r2SCAN+rVV10 predicts that an In atom (in CH3In; bonded to C, and to N and Ga of the surface) of reacted InMe3 (split into CH3In (on Ga and N), CH3 (on N) and CH3 (on Ga)) on bare GaN(10-10) (coverage 1.01 per nm²) (remark: other products may be lower) has an interatomic distance between bonded In and C atoms of 2.15 Å, an In–N bond length to the surface of 2.26 Å, an In–Ga bond length to the surface of 2.62 Å and a height along the surface normal, measured from the adsorbate-free slab's topmost heavy atom of 1.9 Å.
r2SCAN+rVV10 predicts that an In atom (in CH3In; bonded to C, and to 3 O of the surface) of reacted InMe3 (split into CH3In (on O) and 2 × CH3 (on Al)) on pristine (0001) facet of α-phase Al2O3 (adsorbed at an areal density of 0.73/nm²) (remark: other products may be lower) has an interatomic distance between bonded In and C atoms of 2.12 Å, a smallest r(In–O) to a substrate atom of 2.15 Å, a d_max(In–O) to the surface of 2.20 Å and a height along the surface normal, measured from the adsorbate-free slab's topmost heavy atom of 1.5 Å.
r2SCAN+rVV10 gives an In atom (in C4H10In; bonded to 2 C, and to 2 O of the surface) of reacted InEt3 (split into C4H10In (on O) and C2H5 (on In)) on bare, unpassivated amorphous InGaZnO4 (adsorbed at an areal density of 0.86/nm²) (remark: one small patch, and a learned potential made the glass; other products may be lower) an interatomic distance between bonded In and C atoms of 2.17 Å, a smallest r(In–O) to a substrate atom of 2.20 Å, a d_max(In–O) to the surface of 2.22 Å and a height along the surface normal, measured from the adsorbate-free slab's topmost heavy atom of 0.4 Å.